Calculated properties

| Formula | Symmetry | System | Functional | Remark | Result |
|---|---|---|---|---|---|
| hexagonal Mg2Ni | P6222 | - | DFT-LDA | - | electronic DOS in a window of about ±0.4 eV centered on the Fermi energy 0.502 states/eV per atom |
| monoclinic VTiO₄ | No. 7 | ε_biax = +3% in the (010) plane | r2SCAN meta-GGA | - | electronic DOS in a window of about ±0.4 eV centered on the Fermi energy 0.264 states/eV per atom; max. atomic spin moment m_s 1.046 μB |
| delta-MoN | No. 186 | ε_biax = +1.5% in the (0001) plane | DFT-LDA | - | electronic DOS in a window of about ±0.4 eV centered on the Fermi energy 0.384 states/eV per atom; energy relative to the unstrained structure 8.750 meV/atom; mean in-plane stress (negative in compression) 9.337 GPa |
| monoclinic WTa₂C₃ | No. 12 | - | GGA-PBE | - | electronic DOS in a window of about ±0.4 eV centered on the Fermi energy 0.358 states/eV per atom |
| orthorhombic V₃NbO₈ | No. 71 | - | LAK | - | electronic DOS in a window of about ±0.4 eV centered on the Fermi energy 0.349 states/eV per atom; electron spin polarization in an energy window around E_F 99.89 %; max. atomic spin moment m_s 1.410 μB |
| rhombohedral ordered Ta₀.₂₅Nb₀.₇₅Co₂ | No. 160 | ε_biax = +1.5% in the (0001) plane | GGA-PBEsol | - | electronic DOS in a window of about ±0.4 eV centered on the Fermi energy 1.523 states/eV per atom; energy relative to the unstrained structure 8.707 meV/atom; mean in-plane stress (negative in compression) 7.269 GPa |
| cubic AlMn₃C | No. 221 | non-spin-polarized | LDA (VWN) | - | electronic DOS in a window of about ±0.4 eV centered on the Fermi energy 1.571 states/eV per atom |
| tetragonal Al₈Mn₄Sc | No. 139 | +1.5% strain along the [100] axis, no transverse cell relaxation | WC | - | electronic DOS in a window of about ±0.4 eV centered on the Fermi energy 0.675 states/eV per atom |
| hexagonal Al₃Nb₂Ti₃ | No. 193 | +1.5% (101̄0) biaxial strain, out-of-plane dimension fixed | vdW-DF-C09 | - | electronic DOS in a window of about ±0.4 eV centered on the Fermi energy 0.895 states/eV per atom |
| tetragonal TaSi₅Ge₆ | No. 115 | - | r2SCAN+rVV10 | - | electronic DOS in a window of about ±0.4 eV centered on the Fermi energy 0.286 states/eV per atom |
| Al4HfZrC5 | R3m | -0.8% biaxial strain in the (0001) plane | GGA-PBE | - | electronic DOS in a window of about ±0.4 eV centered on the Fermi energy 0.155 states/eV per atom; energy relative to the unstrained structure 2.205 meV/atom; mean in-plane stress (negative in compression) -3.797 GPa |
| trigonal ReSSe | No. 156 | - | r2SCAN+rVV10 | - | electronic DOS in a window of about ±0.4 eV centered on the Fermi energy 0.810 states/eV per atom |
| monoclinic ordered Hf₀.₂₅Zr₀.₇₅Se₂ | No. 12 | - | GGA-PBE | - | electronic DOS in a window of about ±0.4 eV centered on the Fermi energy 0.343 states/eV per atom |
| hexagonal Sn₃Mn₆ScSi₃ | No. 187 | ε_biax = -1.2% in the (0001) plane | GGA-PBEsol | - | electronic DOS in a window of about ±0.4 eV centered on the Fermi energy 0.636 states/eV per atom; electron spin polarization in an energy window around E_F 12.82 %; max. atomic spin moment m_s 2.025 μB; energy relative to the unstrained structure 4.559 meV/atom; mean in-plane stress (negative in compression) -3.953 GPa |
| tetragonal Mn₂LaGe₂ | No. 139 | non-spin-polarized | r2SCAN meta-GGA | - | electronic DOS in a window of about ±0.4 eV centered on the Fermi energy 1.314 states/eV per atom |
| monoclinic Ni₇PdSi₈ | No. 8 | ε_biax = -3% in the (001) plane | r2SCAN meta-GGA | - | electronic DOS in a window of about ±0.4 eV centered on the Fermi energy 0.296 states/eV per atom; energy relative to the unstrained structure 22.07 meV/atom; mean in-plane stress (negative in compression) -9.600 GPa |
| trigonal Ti₃WSe₅TeS₂ | No. 156 | [11̄00], [0001] shear strain component = +4.5% | r2SCAN+rVV10 | - | electronic DOS in a window of about ±0.4 eV centered on the Fermi energy 0.294 states/eV per atom |
| trigonal GaB₅N₅Sb | No. 156 | - | DFT-LDA | - | electronic DOS in a window of about ±0.4 eV centered on the Fermi energy 0.265 states/eV per atom |
| cubic Co₂CuS₄ | No. 227 | +1.6% (001) biaxial strain, out-of-plane dimension fixed | GGA-PBE | - | electronic DOS in a window of about ±0.4 eV centered on the Fermi energy 0.509 states/eV per atom; mean in-plane stress (negative in compression) 3.856 GPa |
| ZrNi4As2 | P42/mnm | -2% biaxial strain in the (001) plane | GGA-PBEsol | - | electronic DOS in a window of about ±0.4 eV centered on the Fermi energy 0.684 states/eV per atom; energy relative to the unstrained structure 9.072 meV/atom; mean in-plane stress (negative in compression) -5.815 GPa |
| monoclinic NiCo₄Si₁₀ | No. 12 | - | r2SCAN meta-GGA | - | electronic DOS in a window of about ±0.4 eV centered on the Fermi energy 0.261 states/eV per atom |
| trigonal ReMo₃S₄Se₄ | No. 156 | ε_biax = +2% in the (0001) plane | PBE+D3(BJ) | doubtful | electronic DOS in a window of about ±0.4 eV centered on the Fermi energy 0.298 states/eV per atom |
| monoclinic NiMo₂TiGe₈ | No. 6 | ε_biax = -3% in the (010) plane | GGA-PBE | - | electronic DOS in a window of about ±0.4 eV centered on the Fermi energy 0.357 states/eV per atom; energy relative to the unstrained structure 23.70 meV/atom; mean in-plane stress (negative in compression) -7.931 GPa |
| HfMoN | Pm | - | GGA-PBEsol | - | electronic DOS in a window of about ±0.4 eV centered on the Fermi energy 0.488 states/eV per atom |
| trigonal MoWTa₂Se₈ | No. 156 | - | PBE+D3(BJ) | - | electronic DOS in a window of about ±0.4 eV centered on the Fermi energy 0.354 states/eV per atom |
| pyrite-type PdSb₂ | - | - | DFT-LDA | - | electronic DOS in a window of about ±0.4 eV centered on the Fermi energy 0.319 states/eV per atom |
| K2Si3C | R32 | on the lattice of Ba2Si3C | WC | - | electronic DOS in a window of about ±0.4 eV centered on the Fermi energy 0.567 states/eV per atom |
| fcc Ni | - | opposite spins on successive (111) layers | DFT-LDA | doubtful: the average over energy may be far from the value at the Fermi level itself, and can even change the other way | electronic DOS in a window of about ±0.4 eV centered on the Fermi energy 2.101 states/eV per atom |
| trigonal Zr₄SSe₆Te | No. 156 | ε_biax = +0.5% in the (0001) plane | PBE+D3(BJ) | - | electronic DOS in a window of about ±0.4 eV centered on the Fermi energy 0.171 states/eV per atom; energy relative to the unstrained structure 0.473 meV/atom; mean in-plane stress (negative in compression) 0.581 GPa |
| orthorhombic Ni₄La₃Si₄ | No. 71 | ε_biax = +1% in the (001) plane | r2SCAN meta-GGA | - | electronic DOS in a window of about ±0.4 eV centered on the Fermi energy 0.727 states/eV per atom |
| orthorhombic FeSe | No. 67 | under 1 GPa pressure | rev-vdW-DF2 | - | electronic DOS in a window of about ±0.4 eV centered on the Fermi energy 0.665 states/eV per atom; max. atomic spin moment m_s 1.315 μB |
| cubic Ni₃CoSi₈ | No. 221 | ε_biax = +1% in the (001) plane | r2SCAN meta-GGA | doubtful | electronic DOS in a window of about ±0.4 eV centered on the Fermi energy 0.144 states/eV per atom |